Calculated properties

Formula  Space group  System  Theory  Remark  Result
Br6Mo  P-31m, no. 162  P = 4.5 GPa  r2SCAN+D3(BJ)  -  lowest optical phonon at the zone centre (negative if imaginary) 69.25 cm⁻¹
AgMgO4Sb  I-4, no. 82  -  PBEsol+D3(BJ)  doubtful  hole mass (harmonic mean over directions) 4.540 m_e